{"compound": "O-vacancy defect near the SiO₂/Si₀.₂₅Ge₀.₇₅(001) interface, Si₀.₂₅Ge₀.₇₅ strain-free", "system": "layer: amorphous SiO₂, distance from interface 2: 2.9 Å, bonded atoms: 2 Si", "method": "TASK", "remark": "one site in one model; one charge is only metastable; the same calculation in HSE06 missed its lab check", "(+2/+1) charge transition level above the VBM of Si₀.₂₅Ge₀.₇₅ [eV]": -0.67, "(+2/0) charge transition level above the VBM of Si₀.₂₅Ge₀.₇₅ [eV]": -1.99, "(+1/0) charge transition level above the VBM of Si₀.₂₅Ge₀.₇₅ [eV]": -3.30}